According to r²SCAN, Hf [P63/mmc] ([10-10] tensile deformation with full transverse and shear relaxation) has a strain energy at 1% tensile strain of 1.1 meV atom⁻¹, a strain energy at 2.5% tensile strain of 6.5 meV atom⁻¹ and a strain energy at 5% tensile strain of 24.7 meV atom⁻¹.
According to HSE06, Sc replacing Si in sinoite (Si2N2O) (charge +1, spin 1, about C1 symmetry, nucleus: Si with 1 O at 1.59 Å and 3 N at 1.70 to 1.73 Å, 4.38 Å from the atom with the most spin) (remark: the isotropic part lacks core polarization) has a smallest-magnitude principal value of the ²⁹Si hyperfine tensor of 12.8 MHz, a middle principal silicon-29 HFC value by magnitude of 13.2 MHz and a largest-magnitude principal component of A(²⁹Si) of 13.5 MHz.